1. Al3NPSb (P3m1): DFT (PBEsol) near-Fermi-level density of states (DOS, window half-width ≈ 0.2 eV) 0.274 states/eV per atom
2. ZrCoH₃ (Cmcm), +1.5% (001) biaxial strain: DFT (PBEsol) near-Fermi-level density of states (DOS, window half-width ≈ 0.2 eV) 0.480 states/eV per atom, near-E_F spin polarization 2.80 %, maximum local spin moment 0.334 μB
3. ZrNbB₄ (P6/mmm): DFT-LDA near-Fermi-level density of states (DOS, window half-width ≈ 0.2 eV) 0.224 states/eV per atom
4. PdFe2 (Fmmm): DFT (PBE) near-Fermi-level density of states (DOS, window half-width ≈ 0.2 eV) 0.879 states/eV per atom, mean magnitude of the group velocity on the Fermi surface 3.322 10⁵ m/s, near-E_F spin polarization -62.58 %, maximum local spin moment 2.790 μB
5. LiAu₂H₆ (P321): revPBE near-Fermi-level density of states (DOS, window half-width ≈ 0.2 eV) 0.110 states/eV per atom
6. ZrTiSn₂ (Pmn2₁), -2.25% (010) biaxial strain, out-of-plane dimension fixed: DFT-LDA (remark: doubtful) near-Fermi-level density of states (DOS, window half-width ≈ 0.2 eV) 0.332 states/eV per atom
7. WPI (P-6m2), at 1 GPa: r2SCAN+rVV10 near-Fermi-level density of states (DOS, window half-width ≈ 0.2 eV) 0.650 states/eV per atom
8. Ti₃VSi₃Ge (Pm), +2% (010) biaxial strain: DFT (PBEsol) near-Fermi-level density of states (DOS, window half-width ≈ 0.2 eV) 0.640 states/eV per atom, elastic strain energy 6.193 meV/atom, average in-plane stress (tensile positive) 3.491 GPa
9. BaFe₂P₂ (I4/mmm): r2SCAN meta-GGA near-Fermi-level density of states (DOS, window half-width ≈ 0.2 eV) 0.498 states/eV per atom
10. Ag₃AuCu₂Sn₂ (Amm2), under an applied pressure of 5 GPa: LAK near-Fermi-level density of states (DOS, window half-width ≈ 0.2 eV) 0.261 states/eV per atom
11. B2 MgSc (Pm-3m), -2% uniaxial strain along [110]: DFT (PBEsol) near-Fermi-level density of states (DOS, window half-width ≈ 0.2 eV) 1.243 states/eV per atom, mean magnitude of the group velocity on the Fermi surface 2.930 10⁵ m/s, elastic strain energy 1.451 meV/atom, σ_uniaxial (tensile > 0) -1.109 GPa
12. L12 Ni₃Pt (Pm-3m): SCAN near-Fermi-level density of states (DOS, window half-width ≈ 0.2 eV) 1.180 states/eV per atom, near-E_F spin polarization -72.78 %, maximum local spin moment 0.866 μB
13. AgAl (R-3m), CuPt-type input structure: PW91 near-Fermi-level density of states (DOS, window half-width ≈ 0.2 eV) 0.343 states/eV per atom
14. Ba₂HfNbO₆ (P4/mmm): DFT (PBEsol) near-Fermi-level density of states (DOS, window half-width ≈ 0.2 eV) 0.217 states/eV per atom
15. B2 AuCd: DFT (PBEsol) near-Fermi-level density of states (DOS, window half-width ≈ 0.2 eV) 0.253 states/eV per atom, mean magnitude of the group velocity on the Fermi surface 14.96 10⁵ m/s, stiffness matrix element C11 115.2 GPa, stiffness matrix element C12 120.9 GPa, stiffness matrix element C44 53.35 GPa; vs observed: C11 = 90.3 GPa (bcc, single crystal, ordered), C12 = 82.9 GPa (bcc, single crystal, ordered), C44 = 43.9 GPa (bcc, single crystal, ordered)
16. NaZn₂Ge₂ (I4/mmm), under an applied pressure of 0.5 GPa: r2SCAN+D3(BJ) near-Fermi-level density of states (DOS, window half-width ≈ 0.2 eV) 0.193 states/eV per atom